First-principles data

WRh₂MnO₈ (Cmmm) (-3.6% equibiaxial strain in (100)) was studied in PET-OMat-S (machine-learned potential), where its E_strain equals 43.06 meV atom⁻¹ and its average in-plane stress (tensile positive) equals -16.59 GPa.

Cu₃CS₄ (I-42m) (-0.5% uniaxial strain parallel to [001]) was studied in hybrid DFT (HSE06), where its E_strain equals 0.058 meV atom⁻¹ and its σ (uniaxial, tension positive) equals -0.348 GPa.

In6GaN7 (R3) (-1.2% uniaxial strain along [1-100]) was studied in PET-OMat-S (machine-learned potential), where its E_strain equals 1.172 meV atom⁻¹ and its σ (uniaxial, tension positive) equals -2.008 GPa.

Within DFT (PBEsol), SnIn₂SrO₆ (R-3) (+0.5% equibiaxial strain in (0001)) is found to have an E_strain of 0.583 meV atom⁻¹ and an average in-plane stress (tensile positive) of 1.391 GPa.